At the HSE06+SOC level, the InxGa1−xAs (x = 0.3125)/Al0.4375Ga0.5625As0.9375Sb0.0625 interface (substrate: GaAs(001)) shows a CBO (second layer − the first layer) of 0.646 eV, a VBO (first layer − the second layer) of 0.241 eV, a computed Eg(first layer) of 0.878 eV and a computed Eg(second layer) of 1.77 eV.